r²SCAN-D4//ωB97X-D3(BJ) gives the vapor-phase conversion of Sn(CH3)4 and NH2 into Sn(CH2)(CH3)3 and NH3 by an abstraction mechanism (remark: the same calculation in ωB97M-V missed its lab check on activation energies) an activation enthalpy at 298 K (from separated reactants, doublet path) of 12.5 kJ/mol. DD-PBE0 on HSE06 geometries predicts that a Mo–O defect pair (Mo_In–O_i) in c-In2O3 (charge 0, spin 1/2, on the In site with 6 O at a mean 2.19 Å, about C1 symmetry, nucleus: In with 7 O at 2.14 to 2.30 Å, 3.52 Å from the atom with the most spin) (remark: the isotropic part lacks core polarization) has an isotropic ¹¹⁵In hyperfine coupling a of 105 MHz and an axial ¹¹⁵In hyperfine coupling b (A∥ = a + 2b) of 2.41 MHz.